First-principles data

| Crystal | Space group | System | Method | Surface energy [J/m²] |
|---|---|---|---|---|
| tetragonal Hf₄MnOs₂Ir(100) surface | P4/mmm, #123 | no spin | DFT-r2SCAN | 2.7 |